Simulation summary

monoclinic HfO2, complex formed by a vacant oxygen site and a scandium atom occupying a hafnium lattice site, on O bonded to 3 Hf at 2.08 Å on average, magnetization 0 μB per cell at charge +1 and 1 μB per cell at charge 0, not the lowest-energy form at charge 0 by HISS + one-dimensional multiphonon theory with HSE06 coupling (remark: from an extrapolated curve; near or past the s-wave limit, so it only shows fast capture; such values missed their lab check badly, and real capture can be far faster) -> electron capture cross section by direct multiphonon emission at 300 K for the defect in charge state +1 1.2e-14 cm²
a-Ga-Zn-O (cation ratio Ga:Zn = 1:1), Ga atom (bonded to 4 O; 3.99 Å from the defect) at interstitial H (charge -1; as H on metal; nearest metals Ga at 1.5 Å, Zn at 2.1 Å, Ga at 2.7 Å, Zn at 2.9 Å and Ga at 3.1 Å) by LAK on r²SCAN geometries (remark: such values missed their lab check; a learned potential made the glass; usually not the lowest form at this charge; includes a lasting rearrangement of the glass) -> NQCC C_Q for Ga-71 10.8 MHz
amorphous Ga-Zn oxide (Ga:Zn = 1:5), O atom (neighbours Zn at 1.92 Å (which has 4 O), Zn at 1.96 Å (4 O), Zn at 2.04 Å (5 O), Zn at 2.07 Å (4 O)), defect-free, quenched sample 3 by LAK ΔSCF on r²SCAN geometries (remark: not checked against measurements; a learned potential made the glass) -> O 1s core-level shift (CLS) from the mean O binding energy in the pristine film -0.14 eV
hydroxylated α-Al2O3 (0001) with a bridging OH density of 15.3 nm⁻², reaction O-H* + SiHMe3 → O-SiMe3* + H2 (first ligand exchange), periodic cell with a 1.37 nm² cross section by r²SCAN+rVV10 -> ε_HOMO of the product slab relative to the vacuum level after removal of any volatile product -4.97 eV, post-reaction slab LUMO (vs. vacuum, any volatile product removed) -0.63 eV, net change over the step in the simulation cell's out-of-plane dipole (positive outwards, initial surface to final surface, any gas-phase product removed) -0.21 e Å
the gas-phase ligand exchange PtH(CH3)(CO)2 + SiH4 → PtH2(CO)2 + SiH3CH3 by ωB97X-D3(BJ) -> Δ_rS(298 K, 1 bar) 7.9 J/(mol K), reaction zero-point energy change ΔE_ZPE 1.7 kJ/mol
4H-SiC (P63mc), O on C's site next to Si on C's site, 4H polytype, charge +2, on the C site with 4 Si at 1.88 to 1.90 Å and the C site with 4 Si at 1.89 Å, atom: O with 3 Si at 1.87 to 1.88 Å, part of the defect by HSE06 ΔSCF on r²SCAN geometries (remark: such values missed their lab check) -> O 1s BE shift referenced to the oxygen-on-carbon defect with charge +2 -0.14 eV
In-Ga-Zn oxide (amorphous, 3:2:1 metal atomic ratio), O atom (bonded to 3 In; 2.60 Å from the defect) at interstitial H (charge +1; as a hydroxyl; nearest metals Zn at 2.3 Å, In at 2.4 Å, In at 2.6 Å, In at 2.7 Å and In at 3.5 Å) by LAK on r²SCAN geometries (remark: such values missed their lab check; a learned potential made the glass) -> ¹⁷O quadrupolar coupling constant C_Q 5.79 MHz
In-Ga-Zn oxide (amorphous, 5:1:6 metal atomic ratio), hydroxyl's O at an O vacancy holding two H (charge +2) by r²SCAN ΔSCF (remark: a learned potential made the glass; without the cell's charged background, about 0.2 eV higher per unit of positive charge; some sites include a lasting rearrangement of the glass) -> average O 1s binding energy shift of 7 sites with respect to the O average in the defect-free film 1.32 eV, O 1s binding energy minus its mean over O atoms in the defect-free film, lowest of 7 sites 0.90 eV, ΔBE(O 1s) relative to the O mean in the defect-free film (max of 7 sites) 1.71 eV
rhombohedral TiBaO3, ruthenium atom occupying a titanium lattice site by DD-RSH-CAM -> minimum Ru–O interatomic distance in charge state +3 1.84 Å, off-center displacement of Ru (charge state +3) 0.12 Å, minimum Ru–O interatomic distance in charge state +2 1.86 Å, off-center displacement of Ru (charge state +2) 0.23 Å, minimum Ru–O interatomic distance in charge state +1 1.87 Å, off-center displacement of Ru (charge state +1) 0.16 Å
a-Ga-Zn-O (cation ratio Ga:Zn = 2:1), Zn atom (bonded to 4 O; 3.98 Å from the defect) at an O vacancy (charge 0; the missing O was bonded to 3 Ga; nearest metals Ga at 1.3 Å, Ga at 1.8 Å, Ga at 2.9 Å, Zn at 3.4 Å and Ga at 3.5 Å) by HSE06 on r²SCAN geometries (remark: such values missed their lab check; a learned potential made the glass; includes a lasting rearrangement of the glass; the sign means little, as η is near 1) -> ⁶⁷Zn quadrupole coupling C_Q (eQV_zz/h) -24.9 MHz
interstitial H near the interface of ZrO2/SiO2 on Si(001), 2.7 Å into the amorphous SiO2 from interface 3, the second interface of SiO2 with ZrO2, bonded to 1 O at charge +1, bonded to 1 Si at charge -1 by HISS (remark: one site in one model; not converged with the cell's size; the same calculation in HSE06 missed its lab check) -> E_t − E_v (+1/-1), Si 0.62 eV
Al2O3 on In3GaZn2O8 (both amorphous), Ga atom (bonded to 1 N at 1.91 Å and 4 O at 1.93 to 2.11 Å; bonded to the added N; 0.9 Å into the amorphous In3GaZn2O8 from the interface) at an O vacancy with added N (charge -1; 0.1 Å into the amorphous In3GaZn2O8 from the interface) in a stack by HSE06 (remark: one small model of the interface) -> q_Ga (IAO, ground state) 0.99 e
gas-phase oxidative addition CoCp(CO) + GeH4 → CoH(GeH3)Cp(CO) by ωB97X-D3(BJ) -> q_Hirshfeld(Co) in the product -0.03 e
TS3 for Zr–O cleavage by H3PO4 in the ZrO2 cluster model Zr(OH)3-OZr(OH)3 in aqueous solution, no further explicit waters, etchant at 1 mol/L, a path on which the metal first binds the new group; at this point: H transfer by ωB97M-V/SMD//B3LYP-D4 -> WBI(Zr–O_leaving) 0.54, central Zr atomic charge (IAO) 1.83 e, leaving O atom charge (IAO) -0.82 e
In-Ga-Zn oxide (amorphous, 2:1:1 metal atomic ratio), In atom (bonded to 5 O; 3.99 Å from the defect) at an O vacancy holding one H (charge -1; as H on metal; the missing O was bonded to 1 Ga and 2 Zn; nearest metals Zn at 1.6 Å, Ga at 1.6 Å, Zn at 2.6 Å, Zn at 2.7 Å and Zn at 3.4 Å) by r²SCAN (remark: not checked against measurements; a learned potential made the glass; it may ionize in a larger cell; metals trap two of the electrons, and in HSE06 such forms are almost never as stable as charge +1; without the cell's charged background, about 0.2 eV higher per unit of positive charge; with the core hole its sign may differ) -> initial-state In 1s core-level binding energy shift relative to the In average in the defect-free film -0.04 eV, In 1s binding energy shift in the initial-state approximation, relative to the same atom without the defect -0.11 eV
single Ge atom adsorbed on Pt(111) by transition-state theory on PBEsol with r²SCAN+rVV10's prefactor (remark: the same calculation in r2SCAN+rVV10 missed its lab check on barriers) -> k_hop per path along the easiest direction (T = 25 °C) 1.5e+08 s⁻¹, k_hop per path along the easiest direction (T = 100 °C) 1.1e+09 s⁻¹, k_hop per path along the easiest direction (T = 250 °C) 1e+10 s⁻¹, k_hop per path along the easiest direction (T = 400 °C) 3.5e+10 s⁻¹
initially bare Mo(110), then modified (added H: 28.6 per nm²), recoil ejection of MoH2 from the surface, kick along the outward normal to the group MoH2 as a whole, which has 6 Mo-Mo and 5 Mo-H bonds to the surface and whose Mo lies 1.59 Å below the highest atom, 0.84 nm² cell at 0 K by RPBE on r²SCAN geometries (remark: the same calculation in r2SCAN missed its lab check on differences between elements' cohesive energies) -> E_removal (neutral MoH2 to infinite separation, unrelaxed) 6.62 eV
a-In-Ga-O (cation ratio In:Ga = 1:2), O atom (bonded to 1 In and 2 Ga; 2.92 Å from the defect) at interstitial H (charge -1; as a hydroxyl; nearest metals Ga at 2.4 Å, Ga at 2.6 Å, In at 2.6 Å, Ga at 2.7 Å and In at 3.0 Å) by LAK on r²SCAN geometries (remark: such values missed their lab check; a learned potential made the glass; metals trap two of the electrons, and in HSE06 such forms are almost never as stable as charge +1) -> ¹⁷O quadrupolar coupling constant C_Q 4.47 MHz
amorphous SiO2 with 4.1 OH per nm², band of the antisymmetric C-H stretch of CH3 bonded to N (mixed with the antisymmetric C-H stretch of CH3 bonded to C; the higher in wavenumber of 2 such; 2 modes per cell) at the reacting site before the step (O)2Hf(NEtMe)2* + H2O → (O)2Hf(NEtMe)(OH)* + HNEtMe (earlier: Hf(NEtMe)4 binds at O-H and loses NEtMe as HNEtMe, then the grafted group loses NEtMe as HNEtMe to another O-H), 1.5 nm² cell by rev-vdW-DF2 (remark: such values missed their lab check in r2SCAN+rVV10; one small patch, and a learned potential made the glass) -> mean harmonic wavenumber weighted by IR intensity 3012 1/cm
six-coordinate site of α-AlF3(01-12), ligand transfer F* + AlCl(CH3)2 → CH3* + AlFCl(CH3), which hands CH3 to a top Al atom (originally bonded to 6 F; already with 2 CH3 in place of as many F), lateral cell area of 1.92 nm² by r²SCAN+rVV10 (remark: not checked against measurements) -> E_ads before reaction (negative = bound) -2.11 eV
RhCl* + H* → Rh* + HCl* on Rh(100) by harmonic transition-state theory on optB88-vdW//rev-vdW-DF2 (remark: the same calculation in rev-vdW-DF2 missed its lab check on barriers; freeing the products takes more than this barrier; no saddle, and the path may rise further; a reactant or product has no intact minimum) -> log10 of the forward rate constant in s⁻¹ at 200 °C, per site at unit coverages -1.2, log10 of the forward rate constant in s⁻¹ at 300 °C, per site at unit coverages 1.5, log10 of the forward rate constant in s⁻¹ at 400 °C, per site at unit coverages 3.5
In2O3 in the amorphous phase, O atom (bonded to 3 In; 3.49 Å from the defect) at interstitial H (charge -1; as H on metal; nearest metals In at 1.9 Å, In at 2.8 Å, In at 2.8 Å, In at 3.1 Å and In at 3.5 Å) by r²SCAN (remark: not checked against measurements; a learned potential made the glass; usually not the lowest form at this charge; without the cell's charged background, about 0.2 eV higher per unit of positive charge; with the core hole its sign may differ) -> initial-state O 1s core-level binding energy shift relative to the O average in the defect-free film 0.19 eV, O 1s binding energy shift in the initial-state approximation, relative to the same atom without the defect -0.04 eV
Ir in place of one Ti atom 1.1 Å below the Si/Ti-terminated Ti5Si3(0001) surface by rev-vdW-DF2 (remark: this method missed its lab check on pure metals) -> E_f(Ir_Ti) with respect to solid Ir and Ti -0.37 eV, energy of segregation from the corresponding site 3.8 Å deep to this site (negative if favorable) -0.15 eV
otherwise adsorbate-free GaSb(110) surface, reaction C(CH3)3* → H* + CH2C(CH3)2(g) (β-hydride elimination; the group's β H atom goes to a surface Sb atom that is bonded to its site) at two bonded surface atoms (Ga-C(CH3)3 and bare Sb), 1.58 nm² slab cell by r²SCAN+rVV10 -> ΔE_ZPE for the forward barrier, measured from the beginning of the path -0.21 eV, ZPE(separated products) − ZPE(initial state) -0.17 eV